Computed values

At the hybrid DFT (HSE06) level, PtSeBr2 (P21/m) shows a calculated minimum direct energy gap of 2.119 eV. At the DFT (PBEsol) level, CsTaOBrCl3 (P1) shows a calculated minimum direct energy gap of 2.469 eV. According to optB88-vdW, NaLiTa2S4 (P-3m1) has a calculated minimum direct energy gap of 1.514 eV. According to DFT (LDA), RbAgSnCl6 (P312) has a calculated minimum direct energy gap of 1.828 eV. At the DD-RSH-CAM level, ordered Ca0.25Sr0.75S (P4/mmm) shows a calculated minimum direct energy gap of 4.232 eV. According to DFT (r2SCAN), AgLi2LaP2 (P-3m1) (ε_[0001] = +1.5%, uniaxial) has a calculated minimum direct energy gap of 0.733 eV. At the hybrid DFT (HSE06) level, MgGa4O7 (C2/c) (under 3 GPa pressure) shows a calculated minimum direct energy gap of 4.624 eV. At the hybrid DFT (HSE06) level, akimotoite (MgSiO3) (R-3) (+1.5% [1-100] uniaxial strain, lateral dimensions fixed) shows a calculated minimum direct energy gap of 7.973 eV. In the lab, unstrained MgSiO3 (enstatite, Pbca) shows a band gap of 8.8 eV (300 K, normal-incidence specular reflectance). According to DFT (LDA), C40 CrSi2 (ε_[11-20] = +1.5%, uniaxial) has a calculated minimum direct energy gap of 0.464 eV. When unstrained CrSi2 (P6222) is measured, the smallest direct gap is 0.67 eV (optical absorption). At the hybrid DFT (HSE06) level, CsKAsH (P3m1) (at the lattice parameters of CsKPH) shows a calculated minimum direct energy gap of 1.784 eV. At the hybrid DFT (HSE06) level, LiMgH3 (R3c) (shear strain of +1.5% between the [11-20] and [1-100] directions) shows a calculated minimum direct energy gap of 5.440 eV. At the HISS+SOC level, MgZn4Se2Te3 (I-4m2) (ε_[001] = -2.4%, uniaxial) shows a calculated minimum direct energy gap of 2.215 eV.